Calculated properties

At the r²SCAN+rVV10 shifted to the HSE06 gap level, Na₂Li₂TiSe₄ (I4̄2m) shows a refractive index perpendicular to the c axis at 589 nm of 2.20 and a refractive index nc at 589 nm of 2.15. At the HSE06 level, EuGaF₆ (Fm3̄m) shows a theoretical smallest direct gap of 5.17 eV. According to r2SCAN, Sc₄SnSbO (Cmcm) has a ⟨ε2^inter⟩ (800–2500 nm) of 21. According to r2SCAN, MgZn7 (Fm-3m) has an occupation n_3d per Zn atom of 10 and a DOS-weighted average of E − EF over occupied Zn 3d states of -7.81 eV.